DFT results

Task: estimate the AM05 result for a neutral Ti antisite on the Ge site in TiVGe in I4/mmm, No. 139 (supercell of 30 atoms).
Answer: density of states within about 0.4 eV of the Fermi energy 0.730 states/eV per atom